Simulation summary

Crystal	Space group	System	Method	Result
W2Pt2AlCu	P21/m	superlattice with 2/2 periodicity	DFT-PBEsol	formation energy -0.29 eV/atom
MgZnC	R-3m	superlattice with 2/2 periodicity	DFT-PBEsol	volume 12.2 Å³/atom
Pd4Ag2AlGa	Pmmm	superlattice with 2/2 periodicity	DFT-HSE06	density of states within about 0.4 eV of the Fermi level 0.253 states/eV per atom
RbAlAs	C2/m	-	PET-OMat-S+D3(BJ) (machine-learned potential)	shear modulus (Hill average) 19.23 GPa; Young's modulus (Hill average) 47.80 GPa; highest zone-centre vibration of the computed cell 321.1 cm⁻¹; Poisson's ratio (Hill average) 0.243; longitudinal speed of sound in a polycrystal 3.843 km/s; transverse speed of sound in a polycrystal 2.239 km/s
VMoNi4	Pmmn	superlattice with 2/2 periodicity	PET-OMat-S (machine-learned potential)	shear modulus (Hill average) 94.21 GPa; Young's modulus (Hill average) 246.2 GPa; Poisson's ratio (Hill average) 0.306; longitudinal speed of sound in a polycrystal 6.150 km/s; transverse speed of sound in a polycrystal 3.249 km/s; elastic Debye temperature 474.5 K
Fe2PtPdSiGe	P4mm	1 + 1 superlattice	WC	volume 13.3 Å³/atom
half-Heusler YbPtSb	-	-	DFT-HSE06	density of states within about 0.4 eV of the Fermi level 1.324 states/eV per atom
SrLiP	P-6m2	-	DFT-r2SCAN	density 3.088 g/cm³; mean distance to the nearest neighbour 2.735 Å; lattice constant a 4.283 Å; lattice constant c 4.249 Å; mean distance from Li to its 3 nearest neighbours 2.473 Å